Relaxed structures from a DFT study of interstitial H near the interface of SiO2 on the polar faces of Al0.25Ga0.75N

They can include metastable forms and reference structures, such as a clean host or a free molecule. Learned potentials proposed many of the starting structures, and made any amorphous part.

A periodic cell (Al40Ga118H13N150O146Si66, net moment 1 μB), relaxed in HSE06:
533
Lattice="11.0371 11.4701 0 -11.9201 11.4701 0 0.8757 -0.6175 24.9292" pbc="T T T"
N 1.849 20.305 0.45
N -2.993 7.179 0.501
N 2.292 8.834 0.451
N -3.437 18.651 0.502
N -6.868 11.055 0.589
N 4.609 11.055 0.594
N -2.089 4.155 0.685
N 3.286 5.712 0.717
N 0.151 6.441 0.704
N -6.063 7.926 0.686
N 5.415 7.925 0.69
N -2.532 15.625 0.686
N -5.69 16.36 0.748
N 5.789 16.358 0.745
N 2.844 17.182 0.714
N -0.292 17.911 0.7
N 1.021 3.39 0.85
N -0.734 9.557 0.847
N -3.71 10.314 0.849
N 7.765 10.314 0.849
N -1.178 21.027 0.843
N -1.12 1.135 0.936
N -10.055 11.88 0.873
N 1.424 11.876 0.876
N -1.562 12.604 0.938
N -4.711 13.37 0.872
N 6.766 13.37 0.872
N 0.58 14.858 0.85
N -7.801 14.161 0.959
N 3.678 14.16 0.961
Ga -1.194 7.706 1.234
Ga -7.395 9.291 1.212
Ga 4.083 9.29 1.216
Ga -1.637 19.177 1.232
Ga -0.337 4.694 1.335
Ga -3.462 5.404 1.251
Ga 1.911 7.025 1.264
Ga -4.272 8.506 1.309
Ga 7.204 8.507 1.311
Al -10.441 10.06 1.277
Al 1.041 10.057 1.281
Ga -5.142 11.55 1.349
Ga -8.19 12.313 1.309
Ga 3.288 12.312 1.313
Ga -0.779 16.164 1.332
Ga -3.904 16.875 1.252
Ga 1.468 18.495 1.259
Ga 2.773 3.971 1.423
Al 5.007 6.167 1.377
Al -2.005 10.85 1.429
Al 9.472 10.852 1.424
Ga 6.335 11.551 1.351
Ga -2.926 13.861 1.406
Ga 8.553 13.862 1.403
Ga 2.332 15.441 1.422
Al 4.566 17.637 1.371
Al 0.579 1.653 1.46
Al 0.138 13.121 1.46
Ga -6.026 14.637 1.5
Ga 5.453 14.637 1.501
N -3.464 5.442 3.236
N -1.222 7.711 3.21
N -7.391 9.218 3.21
N 4.088 9.218 3.217
N 1.085 9.974 3.2
N -3.908 16.912 3.238
N 1.512 18.473 3.244
N -1.667 19.181 3.206
N 0.64 21.445 3.192
N 0.608 1.642 3.32
N -0.328 4.685 3.28
N 4.987 6.209 3.277
N 1.955 7.003 3.252
N -4.339 8.476 3.253
N 7.137 8.477 3.254
N -2.054 10.787 3.302
N 9.421 10.788 3.297
N -5.167 11.554 3.297
N 6.309 11.554 3.298
N -8.213 12.319 3.279
N 3.266 12.318 3.286
N 0.168 13.109 3.322
N -2.97 13.871 3.347
N 8.508 13.874 3.344
N -0.771 16.154 3.277
N 4.546 17.68 3.271
N 2.789 3.993 3.354
N -6.032 14.67 3.41
N 5.446 14.671 3.411
N 2.347 15.462 3.355
Ga -0.717 9.492 3.848
Ga -1.162 20.963 3.842
Ga 1.014 3.436 3.94
Ga -2.106 4.205 3.917
Al 3.243 5.738 3.909
Ga 0.147 6.473 3.868
Ga -2.986 7.213 3.883
Al -6.077 7.979 3.854
Al 5.402 7.978 3.86
Al 2.366 8.746 3.875
Ga -3.842 10.267 3.901
Ga 7.636 10.267 3.9
Ga -6.928 11.012 3.905
Ga 4.552 11.011 3.91
Ga -9.99 11.791 3.864
Ga 1.49 11.79 3.869
Ga -1.619 12.589 3.91
Ga 9.858 12.59 3.907
Ga -7.82 14.12 3.938
Ga 3.66 14.12 3.941
Ga 0.57 14.905 3.937
Ga -2.549 15.675 3.915
Al -5.622 16.436 3.92
Al 5.858 16.439 3.916
Al 2.802 17.212 3.9
Ga -0.295 17.943 3.861
Ga -3.43 18.683 3.882
Al 1.922 20.218 3.865
Ga -4.735 13.338 3.964
Ga 6.746 13.339 3.961
N 3.209 5.736 5.814
N 0.163 6.44 5.842
N -2.983 7.231 5.832
N -6.091 8.011 5.763
N 5.387 8.01 5.77
N 2.379 8.721 5.802
N -0.733 9.499 5.796
N -10.011 11.798 5.808
N 1.471 11.798 5.819
N -1.631 12.576 5.844
N 9.842 12.577 5.837
N -5.624 16.427 5.816
N 5.859 16.432 5.811
N 2.767 17.213 5.802
N -0.28 17.909 5.833
N -3.431 18.701 5.831
N 1.934 20.192 5.787
N -1.183 20.968 5.788
N 0.977 3.442 5.869
N -2.061 4.208 5.863
N -3.887 10.297 5.856
N 7.587 10.297 5.853
N -6.912 10.994 5.865
N 4.568 10.995 5.877
N -4.761 13.301 5.901
N 6.719 13.302 5.895
N -7.833 14.109 5.873
N 3.646 14.11 5.881
N 0.531 14.909 5.868
N -2.504 15.677 5.86
Ga 0.58 1.619 6.434
Al -0.319 4.685 6.445
Al 1.905 6.962 6.415
Ga -1.205 7.724 6.435
Al -7.366 9.239 6.426
Al 4.117 9.238 6.435
Ga 1.029 10.012 6.427
Ga -2.08 10.774 6.411
Ga 9.393 10.776 6.409
Ga 0.143 13.089 6.441
Ga -2.968 13.862 6.435
Ga 8.511 13.862 6.441
Al -0.764 16.157 6.441
Al 1.461 18.438 6.404
Ga -1.65 19.193 6.426
Ga 0.582 21.481 6.414
Ga 2.763 3.937 6.471
Ga -3.426 5.451 6.508
Ga 4.985 6.233 6.499
Ga -4.332 8.491 6.471
Ga 7.146 8.495 6.479
Al -5.191 11.543 6.465
Al 6.295 11.548 6.465
Ga -8.247 12.304 6.461
Ga 3.234 12.303 6.465
Ga -6.064 14.644 6.495
Ga 5.428 14.649 6.485
Ga 2.316 15.421 6.452
Ga -3.87 16.92 6.504
Ga 4.543 17.704 6.493
N -0.324 4.654 8.329
N 1.907 6.936 8.32
N -7.34 9.205 8.331
N 4.148 9.208 8.348
N -2.082 10.761 8.345
N 9.381 10.765 8.339
N -0.769 16.124 8.325
N 1.458 18.409 8.307
N 0.596 1.58 8.364
N 2.797 3.884 8.416
N -1.241 7.742 8.379
N -4.376 8.459 8.432
N 7.1 8.465 8.443
N 1.027 10.065 8.397
N -5.204 11.557 8.358
N 6.28 11.567 8.358
N -8.287 12.339 8.405
N 3.199 12.342 8.431
N 0.167 13.045 8.383
N -2.973 13.85 8.353
N 8.498 13.852 8.357
N 5.391 14.687 8.441
N 2.344 15.376 8.391
N -1.691 19.205 8.367
N 0.57 21.527 8.374
N -3.475 5.426 8.461
N 5.032 6.227 8.492
N -6.099 14.677 8.458
N -3.919 16.893 8.455
N 4.588 17.694 8.485
Ga 0.089 6.447 8.923
Ga 2.357 8.734 8.893
Ga -3.86 10.26 8.947
Al -10.022 11.827 8.95
Ga -1.649 12.563 8.933
Ga 9.827 12.562 8.938
Al 3.65 14.139 8.944
Ga -0.354 17.922 8.918
Ga 1.907 20.209 8.88
Ga 1.004 3.373 9.024
Ga -2.092 4.153 9.014
Ga 3.255 5.657 9.041
Ga -0.765 9.511 9.006
Ga 7.613 10.27 8.978
Ga -6.98 11.016 9.014
Ga 4.537 11.01 8.997
Al 1.462 11.825 8.967
Ga -4.741 13.36 8.981
Ga 6.736 13.367 9.011
Al -7.835 14.095 9.013
Ga 0.562 14.855 9.017
Ga -2.536 15.627 9.009
Ga 2.804 17.146 9.033
Ga -1.228 20.98 8.985
Ga -3.004 7.218 9.09
Al -6.09 7.989 9.124
Al 5.395 7.986 9.142
Al -5.627 16.407 9.133
Al 5.85 16.409 9.14
Ga -3.448 18.687 9.088
N 0.123 6.478 10.843
N 2.317 8.678 10.841
N -10.079 11.807 10.83
N -1.656 12.575 10.838
N 9.801 12.577 10.838
N 3.619 14.159 10.8
N -0.323 17.947 10.838
N 1.855 20.161 10.832
N -2.07 4.097 10.929
N -3.815 10.261 10.869
N 7.631 10.281 10.892
N 1.47 11.826 10.915
N -4.68 13.342 10.925
N 6.786 13.368 10.95
N -7.837 14.099 10.877
N -2.516 15.565 10.926
N 0.972 3.29 10.97
N 3.181 5.703 11.027
N -2.983 7.225 11.036
N -0.739 9.551 11
N -6.997 10.957 10.97
N 4.489 10.986 10.992
N 0.526 14.769 10.963
N 2.727 17.186 11.025
N -3.433 18.688 11.027
N -1.23 21.002 10.972
N -6.156 8.038 11.09
N 5.317 8.052 11.123
N -5.618 16.387 11.102
N 5.85 16.389 11.106
Al 1.845 6.93 11.176
Al 1.391 18.419 11.189
Ga 3.27 12.396 11.322
Ga 0.568 21.499 11.261
Ga 1.065 10.018 11.359
Ga -5.188 11.513 11.369
Al 0.504 1.51 11.49
Ga -0.298 4.655 11.516
Ga -2.093 10.828 11.486
Ga 9.365 10.83 11.501
Ga 6.304 11.579 11.511
Al 0.066 13.007 11.504
Al -2.925 13.822 11.52
Al 8.548 13.826 11.535
Ga -6.087 14.532 11.519
Ga -0.748 16.136 11.51
Ga -4.309 8.522 11.645
Ga 5.372 14.542 11.604
Ga 2.735 3.839 11.671
Ga -3.336 5.393 11.684
Ga -1.19 7.713 11.711
Ga 7.184 8.531 11.667
Al -7.553 9.269 11.672
Al 3.922 9.288 11.687
Ga -8.314 12.322 11.676
Ga 2.278 15.346 11.663
Ga -3.773 16.869 11.69
Ga -1.645 19.187 11.704
Ga 4.953 6.203 11.81
Ga 4.51 17.683 11.803
O 0.22 0.931 13.107
O -0.216 12.424 13.12
O 4.811 13.612 13.12
H 2.773 3.83 13.2
O -0.071 5.185 13.233
H -0.983 7.884 13.225
O -8.464 9.332 13.21
O 2.897 9.506 13.176
O -4.989 11.531 13.198
O -2.612 13.631 13.219
O 8.871 13.616 13.227
H 2.333 15.231 13.187
O -0.51 16.636 13.235
H -1.407 19.332 13.215
O 6.463 11.364 13.273
H -5.669 12.754 13.311
O -6.292 13.593 13.282
O -2.744 5.309 13.394
O 7.533 8.913 13.427
O -4.075 9.023 13.399
O -3.181 16.784 13.403
O 5.007 6.123 13.646
O 4.537 17.666 13.636
O -2.423 11.084 13.675
O 9.071 11.054 13.679
Si -1.613 12.586 13.917
Si 9.868 12.56 13.912
Si 7.5 10.406 14.012
Si -4.007 10.503 13.986
Si -1.35 5.27 14.199
Si -1.785 16.745 14.203
Si 4.908 13.85 14.715
Si -8.29 9.278 14.829
Si 3.138 9.309 14.793
Si -6.539 13.944 14.89
O 6.029 15.026 14.915
O 3.572 7.798 15.047
O 4.348 10.317 15.05
O -5.465 15.134 15.04
Si 4.298 6.369 15.074
O -7.131 10.373 15.06
O -8.077 14.283 15.138
Si 3.868 17.829 15.094
O -1.215 4.022 15.216
O -1.313 6.572 15.201
O -7.858 7.801 15.231
O 3.408 14.217 15.209
O -1.668 15.5 15.229
O -1.723 18.045 15.208
O 3.075 5.299 15.266
O 2.666 16.732 15.255
O -0.77 1.477 15.431
O -1.23 12.963 15.438
O 6.978 10.488 15.547
O -4.52 10.606 15.514
O 5.39 12.622 15.642
O 1.265 3.257 15.69
O 0.821 14.722 15.662
Si 2.772 3.821 15.838
O -9.57 9.576 15.802
O 1.879 9.559 15.797
O -6.109 12.674 15.765
Si 2.348 15.254 15.838
Si 5.483 11.041 15.922
Si -0.309 2.952 15.979
O -3.562 5.547 16.038
Si -6.02 11.069 15.974
Si -0.743 14.437 15.984
O -3.988 17.085 16.077
Si 6.836 15.515 16.223
Si -4.61 15.599 16.319
O -6.166 6.341 16.396
O 5.266 6.394 16.412
Si -2.411 6.676 16.366
Si -2.805 18.186 16.382
O -2.781 8.265 16.577
O 8.749 8.297 16.578
O -0.537 9.701 16.707
O -0.942 21.204 16.721
O 7.88 14.415 16.782
O -3.594 14.457 16.824
Si 1.006 9.426 17.166
Si 0.6 20.914 17.172
O 3.127 3.856 17.394
Si -1.975 9.408 17.416
Si 9.542 9.438 17.424
O 5.101 10.669 17.437
O 2.612 15.316 17.411
O 5.736 15.619 17.416
O -6.366 10.643 17.473
O -5.717 15.698 17.5
O -0.689 3.021 17.563
O -1.116 14.513 17.572
O -2.869 10.737 17.716
O 8.632 10.751 17.722
Si -5.708 5.662 17.808
Si 5.763 5.747 17.838
O -1.849 6.236 17.82
O -2.267 17.736 17.843
O 1.113 7.98 17.942
O 0.693 19.466 17.952
Si -2.224 2.938 18.116
Si -2.642 14.434 18.146
O -9.942 10.586 18.238
O 1.503 10.572 18.223
O -4.403 6.252 18.617
O 7.084 6.329 18.634
Si 3.231 4.663 18.773
O 4.502 5.675 18.833
Si 2.773 16.117 18.779
O 4.073 17.088 18.811
O -1.561 8.915 18.905
O -1.973 20.406 18.913
O 1.924 5.594 18.951
Si -2.876 5.771 18.987
Si -6.413 11.093 19.023
Si 5.054 11.085 18.991
O -2.824 13.066 18.964
O 8.628 13.06 18.963
O 1.493 17.079 18.983
Si -3.31 17.285 19.002
O -2.68 4.163 19.085
Si -3.344 11.547 19.065
Si 8.127 11.539 19.07
O -3.112 15.67 19.101
O -7.354 12.408 19.169
O 4.119 12.403 19.167
Si 1.468 7.108 19.285
O 6.557 11.516 19.337
O -4.914 11.557 19.337
Si 1.041 18.596 19.298
Si 1.314 11.122 19.747
O 3.445 3.473 19.827
O 4.554 9.775 19.832
Si -10.148 11.139 19.757
O 2.98 14.929 19.838
O -6.901 9.785 19.866
O 2.159 1.224 19.959
O 2.707 7.859 19.996
O 1.706 12.674 19.953
O 2.279 19.348 20.01
Si -8.286 13.37 20.103
Si 3.181 13.355 20.1
Si -1.436 9.84 20.234
Si 10.059 9.86 20.243
O -0.21 10.875 20.18
O 11.285 10.896 20.189
O 0.225 6.901 20.329
O -0.206 18.393 20.34
O -2.426 6.473 20.362
O -2.729 10.782 20.355
O 8.759 10.791 20.362
O -2.862 17.977 20.38
Si 3.351 9.147 20.725
Si -8.117 9.162 20.745
O -9.235 10.326 20.811
O 2.225 10.302 20.795
Si -1.162 7.133 21.12
Si -1.59 18.627 21.134
O -1.301 8.725 21.372
O -1.725 20.219 21.386
O -7.568 13.403 21.543
O 3.896 13.388 21.543
O -6.126 11.241 22.114
O 5.342 11.231 22.115
O -7.806 8.699 22.278
O 3.666 8.686 22.259
O -1.294 6.484 22.636
Si -6.673 12.647 22.627
Si 4.799 12.641 22.623
O -1.726 17.966 22.646
O 5.367 4.213 23.223
O 1.585 7.304 23.241
O -5.307 8.635 23.165
O 6.165 8.636 23.172
O 4.924 15.68 23.222
O 1.145 18.776 23.239
O 0.016 4.258 23.296
O 2.765 4.707 23.341
O -0.426 15.727 23.295
O 2.323 16.179 23.339
O -1.286 1.918 23.386
O -2.692 4.111 23.382
O -4.056 6.262 23.399
O -5.486 13.423 23.411
O -1.727 13.387 23.387
O 5.99 13.418 23.404
O -3.132 15.583 23.381
O -4.498 17.733 23.401
O 1.542 0.876 23.512
O 4.689 6.617 23.546
Ga -5.461 10.369 23.535
Ga 6.014 10.37 23.537
O 1.102 12.343 23.517
O 4.25 18.086 23.544
O -2.733 8.334 23.562
O 8.739 8.337 23.56
Si 2.712 8.382 23.554
O -3.719 10.907 23.587
O 7.755 10.91 23.588
Si 2.267 19.856 23.561
Ga 1.197 5.568 23.678
Si -2.501 6.752 23.69
O -9.484 9.86 23.686
O 2.005 9.859 23.681
O -1.146 10.353 23.654
O 10.329 10.355 23.66
O -7.799 12.121 23.749
Ga -4.895 15.202 23.73
Ga 6.583 15.196 23.727
Ga 0.755 17.039 23.675
Si -2.943 18.226 23.692
Si -1.269 3.461 23.798
Si 4.213 5.083 23.844
Si -5.313 7.233 23.838
Si 6.164 7.233 23.842
O 3.68 12.122 23.756
Si -1.711 14.931 23.798
Si 3.771 16.553 23.841
Ga -0.203 0.599 23.886
Ga -0.645 12.067 23.887
Si -2.619 9.855 24.013
Si 8.855 9.857 24.013
Si -9.211 11.412 24.045
Si 2.27 11.409 24.048
H 1.923 2.751 24.756
H 0.089 9.038 24.757
H -3.876 12.725 24.778
H 7.6 12.723 24.778
H 1.483 14.217 24.756
H -0.356 20.508 24.754
H -6.823 13.586 24.877
H 4.654 13.581 24.879
